Calculated properties

compound, symmetry, system, theory, remark, result
cubic BN (F-43m) with O at 1.56% of the N positions and a dopant density of 1.3 × 10²¹ /cm³, -, "non-SOC calculation, ordered array of neutral impurities, host at its undoped r2SCAN lattice constants", r²SCAN, the same calculation in HSE06 missed its lab check; the Fermi level is uncertain, Fermi level above the valence band edge 5.269 eV
CH3 on Ru(0001) with 1.3 dmpd nm⁻² preadsorbed, -, "1.59 nm² cell, dmpd: 2,4-dimethylpentadienyl", rev-vdW-DF2, -, net Bader charge on the adsorbate -0.33 e; work function change on adsorption -0.14 eV; highest harmonic wavenumber of the adsorbate 2761 cm-1
rutile titanium dioxide, "P42/mnm, No. 136", "Pt_Ti, total spin moment of 2 μB in the +2 charge state and 1 μB in the +1 charge state", HSE06, "the spin is unsure; depends on the cell's size; the host also self-traps holes; such barriers missed their lab check, and real ones can be far lower", classical capture barrier from the configuration-coordinate curves (hole capture at charge +1) 0.02 eV; Marcus capture barrier (hole capture at charge +1) 0.03 eV
Ta, Im-3m, interstitial Pd, r²SCAN, not checked against measurements, solution energy (against bulk Pd) 3.26 eV
OCH3-terminated α-cristobalite SiO2(101) (4.9 OCH3/nm²), -, "Br atom (bonded to C of the surface; accepting an H bond from O) of reacted HBr (split into CH3Br (with CH3 from the slab, with no bond to the surface) and H (on O)), surface concentration Γ = 0.61 nm⁻²", r2SCAN ΔSCF on r2SCAN+rVV10 geometries, not checked against measurements; other products may be lower, core-level Br 3d5/2 binding-energy shift (relative to Br bonded to H in gaseous HBr) -1.95 eV; initial-state part of the Br 3d5/2 shift (relative to Br bonded to H in gaseous HBr) -0.50 eV; final-state (screening) part of the Br 3d5/2 shift (relative to Br bonded to H in gaseous HBr) -1.45 eV
diamond cubic silicon, -, "Mn_Si, +1 charge state with 2 unpaired e⁻", r²SCAN, -, on-site force constant of Mn (softest direction) 8.6 eV/Å²; on-site force constant of Mn (intermediate direction) 9.0 eV/Å²; on-site force constant of Mn (stiffest direction) 9.0 eV/Å²
dissociation of adsorbed PtF3 into adsorbed PtF2 and F on Pt(111), -, -, RPBE//rev-vdW-DF2, -, activation barrier from the adsorbed reactant 1.13 eV
β-Si3N4(0001) with 6.0 NH2 and 6.0 NH per nm², -, "band of the C-C stretch of CH bonded to two C (mixed with the Si-C stretch of C bonded to two C and Si; bend of CH bonded to two C; the 3rd highest in wavenumber of 3 such; one mode per cell) at the reacting site after the step N-H* + SiPh(OMe)3 → N-SiPh(OMe)2* + MeOH, 1.5 nm² cell", r2SCAN+rVV10, such values missed their lab check in r2SCAN+rVV10; the product may have lower forms, harmonic wavenumber 1139 cm-1
HfZrO4 (HZO), "Pc, No. 7", "(C_O + W_Hf) complex, polar orthorhombic phase, Hf and Zr in alternate (001) planes, charge -1, spin 1/2, on the O site with 1 Hf and 2 Zr at a mean 2.11 Å, about C1 symmetry, nucleus: O with 1 W at 2.02 Å, 1 Zr at 2.15 Å and 1 Hf at 2.16 Å, 2.02 Å from the atom with the most spin", r2SCAN on HSE06 geometries, -, quadrupole coupling eQVzz/h of ¹⁷O 2.38 MHz; net spin on the atom (in its Voronoi cell) 0.049 electrons
the reaction NiCl2* → NiCl* + Cl* on Ni-terminated δ-Ni2Si(100) (axes b < a < c) precovered with 13.4 Si per nm², -, 1.05 nm² cell, rev-vdW-DF2, this method missed its lab check on clean surfaces' barriers; the saddle is mainly another motion than the bond's breaking, "energy of the transition state relative to the gas-phase reactant -3.41 eV; energy of the transition state less that on the clean surface, both relative to the gas 0.25 eV"
Ti2AlN, P63/mmc, "K migration by the vacancy mechanism, on Al's site, paired with a vacancy of Al", r²SCAN, not checked against measurements, solute-vacancy binding energy (positive if they attract) 0.89 eV
"lone Mo adatom on the Cr-alloyed Cu(100) surface, with Cr in 25% of top-layer sites", -, -, PBEsol, functionals disagree on its spin; the added element's arrangement is assumed, distance to the nearest Cu atom (at the easiest hop's saddle) 2.35 Å; height above the clean surface's outermost atom (at the easiest hop's saddle) 1.41 Å; Bader charge (at the easiest hop's saddle) 0.04 e; magnitude of its Hirshfeld spin moment (at the easiest hop's saddle) 2.04 μB